At the r2SCAN level, Sc2Se2O6ClF [Pm] shows a static dielectric constant of 8.5. At the M06-SX level, rhombohedral TlScF$_6$ [#148] (uniaxially strained by +3.6% along [0001]) shows a theoretical band gap of 6.70 eV. According to r2SCAN, monoclinic ZnC$_4$H$_4$S$_4$ [#5] has a volume of 16.8 Å³ per atom. According to HSE06, tetragonal Fe$_3$Co$_4$Ge [#123] (pressure: 8 GPa) (remark: without LO-TO splitting) has a highest zone-center phonon of 320 cm⁻¹. At the BEEF-vdW level, rhombohedral BaPd$_2$Ga [#166] shows a formation energy of -0.69 eV per atom. According to PBEsol, rhombohedral AgCu [#166] (fixed PtCu cell) has a density of states within about 0.2 eV of the Fermi level of 0.276 states/eV per atom, a mean Fermi velocity of 12.28 10⁵ m/s, a Drude plasma energy (mean over directions) of 9.125 eV, a Drude plasma energy (in the basal plane) of 9.185 eV, a Drude plasma energy (along c) of 9.004 eV and a resistivity times mean free path, ρλ (mean over directions) of 7.378 10⁻¹⁶ Ω m². According to HSE06, Cu4SnSiS6 [Cm] has a volume of 19.1 Å³ per atom. According to PET-MAD-S 1.6 (machine-learned potential), cubic SiC$_2$As$_4$ [#224] has a formation energy of 1.64 eV per atom.